Simulation summary

- Ni(PF3)3 + CH4 → NiH(CH3)(PF3)3 (gas phase, oxidative addition): ωB97X-D3(BJ) (remark: a species has a lower, rearranged form) Hirshfeld charge on Ni in the product -0.15 e